We ran r²SCAN on a Ga atom (bonded to 5 O; 3.92 Å from the defect) at interstitial H (charge -1; as H on metal; nearest metals Zn at 1.7 Å, Zn at 1.8 Å, In at 3.1 Å, In at 3.4 Å and Zn at 3.7 Å) in amorphous InGaZnO4 of low density (5.24 g/cm³) (remark: not checked against measurements; a learned potential made the glass; the structure isn't a minimum in HSE06; usually not the lowest form at this charge; includes a lasting rearrangement of the glass; without the cell's charged background, about 0.2 eV higher per unit of positive charge; with the core hole its sign may differ) and found that its Ga 1s XPS binding energy shift (initial-state approximation) referenced to the mean of all Ga sites in the defect-free film is 0.01 eV and its Ga 1s binding energy shift without final-state effects, relative to the same atom in the absence of the defect is 0.12 eV.